At the DFT-r2SCAN level, Cu7In8SnTe16(114) [No. 82] shows a surface energy of 0.3 J/m².
At the DFT-r2SCAN level, T2-Nb5SiB2(310) shows a surface energy of 3.0 J/m².
According to DFT-r2SCAN, the (11-20) surface of AcAu4Zn6 [P-6m2] has a surface energy of 1.0 J/m².
According to DFT-r2SCAN, half-Heusler TiIrSn(110) has a surface energy of 1.6 J/m².
According to DFT-r2SCAN, Sr8Ta15AsO48(100) [No. 1] has a surface energy of 1.3 J/m².
According to DFT-r2SCAN, Ba2Zn(PO4)2(001) [No. 14] (remark: perhaps lowered by a distortion) has a surface energy of 0.5 J/m².
At the DFT-r2SCAN level, YAg16In7B8S32(102) [No. 82] shows a surface energy of 0.4 J/m².
According to r2SCAN+rVV10, TiTa2C(130) [No. 65] has a surface energy of 2.7 J/m².
At the DFT-r2SCAN level, NbIrSi(013) [No. 62] shows a surface energy of 2.7 J/m².
At the r2SCAN+rVV10 level, Pr2InTe(10-14) [No. 166] shows a surface energy of 0.8 J/m².
At the r2SCAN+rVV10 level, CsEuAsTe3(110) [No. 14] shows a surface energy of 0.3 J/m².
According to r2SCAN+rVV10, the (130) surface of Sb2TeS5 [Cmcm] (remark: perhaps lowered by a distortion) has a surface energy of 0.2 J/m².
At the DFT-r2SCAN level, ScWSi(10-10) [No. 189] shows a surface energy of 2.1 J/m².
According to r2SCAN+rVV10, the (310) surface of Zr3PbC [Pm-3m] has a surface energy of 1.8 J/m².
At the DFT-r2SCAN level, LiYI4(010) [No. 13] shows a surface energy of 0.1 J/m².
According to DFT-r2SCAN, Zr2InC MAX phase(10-11) has a surface energy of 1.9 J/m².
At the DFT-r2SCAN level, Li2BaSiSe4(101) [No. 121] shows a surface energy of 0.5 J/m².
According to r2SCAN+rVV10, Hf4AlP(001) [No. 97] has a surface energy of 2.4 J/m².
At the r2SCAN+rVV10 level, Cs2Zn3S4(123) [No. 72] shows a surface energy of 0.4 J/m².
According to DFT-r2SCAN, the (2-1-13) surface of Bi16AuSc15S48 [R3] has a surface energy of 0.5 J/m².
At the r2SCAN+rVV10 level, Bi4As3Se(20-1) [No. 6] shows a surface energy of 0.5 J/m².
According to DFT-r2SCAN, IrZn15(0001) [No. 187] has a surface energy of 0.8 J/m².
According to DFT-r2SCAN, LaPd2Ge(201) [No. 62] has a surface energy of 1.0 J/m².
At the DFT-r2SCAN level, SmBi3O6(01-12) [No. 146] shows a surface energy of 0.4 J/m².
According to DFT-r2SCAN, Ti7Re(CO3)16(1-10) [No. 2] has a surface energy of 0.7 J/m².
According to r2SCAN+rVV10, InGa3(NO2)4(NO3)16(110) [No. 82] has a surface energy of 0.2 J/m².
At the DFT-r2SCAN level, DyCu4Hg(111) [No. 216] shows a surface energy of 1.5 J/m².
According to DFT-r2SCAN, LaRuGe3(213) [No. 107] has a surface energy of 1.3 J/m².
At the DFT-r2SCAN level, Zr8C4O3(01-12) [No. 166] shows a surface energy of 1.7 J/m².
According to r2SCAN+rVV10, the (100) surface of IrW7Se16 [Amm2] has a surface energy of 0.2 J/m².
At the DFT-r2SCAN level, BiMg2O4(111) [No. 227] shows a surface energy of 1.2 J/m².
At the r2SCAN+rVV10 level, Cu2HgGeTe3S(10-1) [No. 8] shows a surface energy of 0.5 J/m².